Calculated properties

- clean tungsten (110) surface, reaction [C5H14NSi]* + MoCp2H2 → H* + [C5H14NSi]MoH(C5H5)2* (MoCp2H2 = bis(cyclopentadienyl)dihydridomolybdenum) at a full inhibitor layer of (dimethylamino)trimethylsilane (bound by SiMe3(NMe2) → SiC5H14N* + ½ H2; 2.0 per nm²), 1.48 nm² cell: r2SCAN+rVV10 (remark: not checked against measurements; a structure isn't fully relaxed; from a constrained structure, not a true saddle) ETS relative to the separated reactants 3.65 eV, ΔE‡ (from the adsorbed state) 4.27 eV
- 5-layer MoS2 slab with the stacking sequence AbA-CaC-AcA-CaC-AbA, sites lettered from the bottom, anions in capitals: optB86b-vdW (remark: not checked against measurements) valence band edge Ev relative to the vacuum above the top surface -5.568 eV, CBM energy referenced to the top-surface vacuum level -4.593 eV
- Si in Fd-3m, cubic, substitutional Zr on the Si site at the (111) intrinsic stacking fault, charge 0: r2SCAN (VASP) (remark: not checked against measurements; a lower structure may be missing) segregation energy at the site closest to the fault plane (negative = bound) -0.511 eV, ΔE_seg (most favorable site near the fault, negative = segregation favored) -0.519 eV, Δγ per 1% of sites (dilute random solution estimate) -22.8 mJ/m²
- noncrystalline SiO2 surface with 4.1 OH per 100 Å², etch step (*O)2SiF2 + HF(g) + MeOH(g) → (*O)SiF3 + *OH + CH3OH(g) (HF breaking the Si-O back bond, with MeOH as the proton's relay; once the site has reacted with 1 HF), at the Si that starts bonded to F at 1.57, F at 1.58, O at 1.60 and O at 1.61 Å, whose 1.61 Å bond breaks, 1.45 nm² cell: r2SCAN+rVV10 (remark: one patch of a glass that a learned potential made; one site of one small amorphous model; the surface is metastable, as it has a lower form) change in zero-point energy from the adsorbed reactant to the transition state 0.02 eV, zero-point energy difference, transition state minus isolated reactants 0.14 eV, ΔZPE for co-adsorption of both molecules prior to reaction 0.12 eV, ΔZPE of reaction (isolated reactants to isolated products) 0.09 eV
- NH2/NH-terminated amorphous Si3N4 (4.3 NH2/nm², 4.3 NH/nm²), reaction [C6H5S]* + MoO2Cl2 → Cl* + [C6H5S]MoO2Cl at a full inhibitor layer of benzenethiol (bound by PhSH + NH2* → C6H5S* + NH3; 3.4 per nm²), less one molecule per cell,, 1.16 nm² cell, gas at 10 Pa: transition-state theory on ωB97M-V//r2SCAN+rVV10 (remark: not checked against measurements; its edge-sharing tetrahedra may be unusually reactive; one patch of a glass that a learned potential made; the slab has a lower form; with estimated vibrations) log₁₀ of the net reaction rate per surface site (s⁻¹) at 250 °C, side reactions ignored -11.7, log₁₀ of the net reaction rate per surface site (s⁻¹) at 400 °C, side reactions ignored -9.1, log₁₀ of the net reaction rate per surface site (s⁻¹) at 550 °C, side reactions ignored -7.5
- RuSi in Pm-3m, randomly placed Ru atoms on Si sites, 2.8 per 100 lattice sites, or 6% of the Si sites: PBEsol shortest Si–Si distance 2.74 angstrom, minimum interatomic distance r_min for Si-Ru pairs 2.31 angstrom, shortest Ru–Ru distance 2.44 angstrom
- amorphous In-Ga-Zn oxide (In:Ga:Zn = 2:1:2), In atom (bonded to 4 O at 2.02 to 2.17 Å), defect-free, quenched sample 2: LAK on r2SCAN geometries (remark: such values missed their lab check, which had only other elements; a learned potential made the glass) ¹¹⁵In quadrupole coupling C_Q (eQV_zz/h) 342 MHz
- am-InGaZnO4, O atom (bonded to 3 Ga and 1 Zn at 1.86 to 2.17 Å), defect-free, quenched sample 7: LAK on r2SCAN geometries (remark: such values missed their lab check; a learned potential made the glass; the sign means little, as η is near 1) ¹⁷O quadrupolar coupling constant C_Q 3.79 MHz
- Σ15 (5-12)[11-2] symmetric tilt grain boundary in bcc Nb: PBEsol (remark: the same calculation in r2SCAN missed its lab check) grain-boundary energy, γGB 1.320 J m-2
- SiMe2(NMe2)2 adsorbed on hydroxylated monoclinic HfO2(-111), with 2.3 terminal OH, 2.3 bridging OH and 2.3 H2O per nm², coverage 0.76 per nm², intact: rev-vdW-DF2//r2SCAN+rVV10 (remark: not checked against measurements) adsorption energy, negative when adsorption is favourable -0.70 eV
- polar Pca2₁ phase of HfO2 with 6.25 cat.% Al and compensating vacancies on 1.56% of O sites, (001) film at 0% biaxial strain, one quasi-random Hf30Al2O63 cell, uniform polarization reversal through the tetragonal structure: LDA (remark: the same calculation in r2SCAN+rVV10 missed its lab check; the tetragonal structure is distorted; real films switch at far lower fields) forward-switching intrinsic Ec, from the steepest gradient of the energy–polarization path 12.4 MV/cm, Ec,int from the path's maximum slope, backward direction 9.3 MV/cm
- the gas-phase dissociative ionization e⁻ + SiMe(OSiH3) → Si(OSiH3)⁺ + CH3 + 2 e⁻: CCSD(T)//ωB97X-D3(BJ) (remark: not checked against measurements) thermochemical threshold at 0 K 9.38 eV
- amorphous indium gallium zinc oxide with an atomic ratio of In:Ga:Zn = 4:2:3, Ga atom (bonded to 4 O; 2.82 Å from the defect) at interstitial H (charge +1; as a hydroxyl; nearest metals Ga at 2.3 Å, Zn at 2.4 Å, Ga at 2.8 Å, In at 3.1 Å and Zn at 3.2 Å): HSE06 on r2SCAN geometries (remark: such values missed their lab check; a learned potential made the glass) quadrupole interaction constant C_Q of the ⁷¹Ga nucleus 18.9 MHz
- gas-phase reaction Al(N(CH3)2)Br2 → Al(N(CH3)2)Br + Br: PBE0-D3(BJ) (remark: not checked against measurements) heat of reaction, ΔH, at 298 K 412.3 kJ mol⁻¹, reaction entropy ΔS at T = 298 K and p = 1 bar 141 J/(mol K)
- parallel-stacked bilayer MoSe2 in AbA BcB registry, under a vertical pressure of 4 GPa, sites lettered from the bottom, anions in capitals: HSE06 on r2SCAN+rVV10 geometries (remark: not checked against measurements) calculated VBM–CBM gap 1.4 eV
- gaseous Mo(NtBu)2Me2, name: bis(tert-butylimido)dimethylmolybdenum: ωB97M-V//ωB97X-D3(BJ) E(cation, optimized) − E(cation, neutral geometry) -0.58 eV, E(anion//anion) − E(anion//neutral) -0.55 eV
- gas-phase oxidative addition Ru(C2H5)Cp(CO) + H2O → RuH(C2H5)Cp(OH)(CO): transition-state theory with Eckart tunneling on PBE0-D3(BJ)//ωB97X-D3(BJ) (remark: the same calculation in ωB97M-V missed its lab check on rates; may be far slower at low pressure) log10 of the high-pressure-limit rate constant (cm³ molecule⁻¹ s⁻¹) at 100 °C -27.8, log10 of the high-pressure-limit rate constant (cm³ molecule⁻¹ s⁻¹) at 200 °C -24.8, log10 of the high-pressure-limit rate constant (cm³ molecule⁻¹ s⁻¹) at 300 °C -22.7, log10 of the high-pressure-limit rate constant (cm³ molecule⁻¹ s⁻¹) at 400 °C -21.3
- structurally amorphous WSi2, melt-quenched: LDA on PBEsol geometries (remark: not fully relaxed; a learned potential made the glass) DOS at EF 0.38 states/(eV atom), energy above the I4/mmm crystal 0.471 eV/atom
- isolated Zn⁰–Pb⁰ atom pair, lowest electronic state found, positive if the Pb end is positive: scalar-relativistic r2SCAN μ at 0.8 Å separation -0.96 D, μ at 0.9 Å separation 0.00 D, μ at 1 Å separation -0.44 D, μ at 1.1 Å separation -0.23 D, μ at 1.2 Å separation 0.59 D, μ at 1.3 Å separation 0.51 D
- bilayer of α-In2Se3-type In2S3 (fourfold side up) on α-In2Se3-type In2S3 (fourfold side down) in AbBcA BcAaB stacking, sites lettered from the bottom, anions in capitals: LDA (remark: not checked against measurements) calculated VBM–CBM gap 0.8 eV
- gas-phase electron-impact dissociative ionization e + IrCl(CO)2 → Ir(CO)2⁺ + Cl + 2e: ωB97M-V//ωB97X-D3(BJ) (remark: not checked against measurements; a ground state's spin is unsure) thermochemical threshold at 0 K 12.26 eV
- CuAl2 in I4/mcm, tetragonal, free-standing [001] NW (diameter 1.91 nm), 96 atoms per repeat, as Al64Cu32: r2SCAN (remark: not checked against measurements) E − E_bulk per atom at 0 K 0.269 eV per atom, energy relative to bulk, normalised to the nominal surface area (T = 0 K) 1.43 J m-2
- isolated Rb⁰–Tl⁰ atom pair, lowest electronic state found, relative to the separate atoms: scalar-relativistic MP2 (remark: not checked against measurements; lacks spin-orbit coupling, which matters here) interaction energy ΔE_int at 1.1 Å 175.4 eV, interaction energy ΔE_int at 1.2 Å 116.9 eV, interaction energy ΔE_int at 1.3 Å 79.50 eV, interaction energy ΔE_int at 1.4 Å 54.87 eV, interaction energy ΔE_int at 1.5 Å 38.34 eV, interaction energy ΔE_int at 1.6 Å 27.07 eV
- am-Ga2O3, O atom (bonded to 4 Ga; 2.29 Å from the defect) at interstitial H (charge -1; as a hydroxyl; nearest metals Ga at 2.4 Å, Ga at 2.5 Å, Ga at 2.5 Å, Ga at 2.6 Å and Ga at 2.9 Å): HSE06 on r2SCAN geometries (remark: such values missed their lab check; a learned potential made the glass; metals trap two of the electrons, and in HSE06 such forms are almost never as stable as charge +1) ¹⁷O quadrupolar coupling constant C_Q 4.53 MHz
- clean ruthenium (0001) surface, HfCl4 adsorbed on a full inhibitor layer of ethanol (bound by EtOH → C2H5O* + ½ H2; 5.7 per nm²), less one molecule per cell,, 1.57 nm² cell: rev-vdW-DF2//r2SCAN+rVV10 (remark: not checked against measurements; the inhibitors move aside, over an unknown barrier) non-dissociative adsorption energy (negative if bound) -2.13 eV
- amorphous indium gallium zinc oxide with an atomic ratio of In:Ga:Zn = 3:1:2, In atom (bonded to 5 O at 2.04 to 2.25 Å), defect-free, quenched sample 4: LAK on r2SCAN geometries (remark: such values missed their lab check, which had only other elements; a learned potential made the glass) ¹¹⁵In quadrupole coupling C_Q (eQV_zz/h) 194 MHz
- aqueous-phase Si–N bond cleavage by H2O in the silicon nitride model cluster Si(NHSiH3)3-NH2, 3 further explicit waters, in pure water, associative path: ωB97M-V/C-PCM//B3LYP-D4 (remark: this method missed its lab check; the change with temperature is unreliable; ωB97M-V's Si-N barriers are far below those from measured etch rates) log10 k (Eyring, per bond, k in s⁻¹, 80 °C, pure water) -2.6, log10 k (Eyring, per bond, k in s⁻¹, 160 °C, pure water) -1.4
- amorphous indium gallium zinc oxide with an atomic ratio of In:Ga:Zn = 4:1:1, In atom (bonded to 5 O; 3.89 Å from the defect) at an O vacancy holding one H (charge +1; as H on metal; the missing O was bonded to 3 In and 1 Zn; nearest metals Zn at 1.9 Å, In at 2.1 Å, In at 2.2 Å, In at 2.4 Å and In at 3.6 Å): LAK on r2SCAN geometries (remark: such values missed their lab check, which had only other elements; a learned potential made the glass) ¹¹⁵In quadrupole coupling C_Q (eQV_zz/h) -165 MHz
- gaseous NHBr2, name: dibromoamine: ωB97X-D3(BJ) ZPE correction 0.448 eV
- interstitial Al atom in a-SiO2 with an OH:Si ratio of 1:6, charge +3, Fermi level at mid-gap, mean over cells' lowest sites: r2SCAN (remark: not checked against measurements; the glass is a bond-switching model; the glass settled further in some cells) formation energy in the Al-rich limit (bulk Al reference) 3.16 eV, solution energy relative to an isolated Al atom -0.43 eV
- gas-phase reaction Al(Me-amd)3 → Al(Me-amd)2 + Me-amd, Me-amd: N,N'-dimethylacetamidinato: a collision-limit estimate on r2SCAN-D4//PBE0-D3(BJ) (remark: not checked against measurements) upper bound on log10(k∞/s⁻¹) at 200 °C -27.2, upper bound on log10(k∞/s⁻¹) at 300 °C -18.8, upper bound on log10(k∞/s⁻¹) at 400 °C -13.0
- I⁻ production by DEA to gas-phase SI2 with SI as the neutral fragment: PBE0-D3(BJ)//ωB97X-D3(BJ) (remark: not checked against measurements) thermochemical threshold at 0 K -1.36 eV